- tin telluride (SnTe) (space group Pnma): DFT-LDA (remark: doubtful: it includes the strain energy of another functional's geometry) energy relative to the NiAs-type phase -22.04 meV/atom
- cadmium selenide (CdSe) (space group P6_3/mmc), initial structure: C2/m: RPA@r2SCAN energy relative to the NiAs-type phase -21.83 meV/atom